{"formula": "ordered Hf₁.₅Ti₀.₅CSe", "sg": "P-3m1, no. 164", "case": "lattice fixed to that of Hf₃TiC₂S₂", "xc": "r2SCAN meta-GGA", "⟨dNN⟩ [Å]": 2.333, "⟨d⟩ from the Se site to its 6 NNs [Å]": 2.650}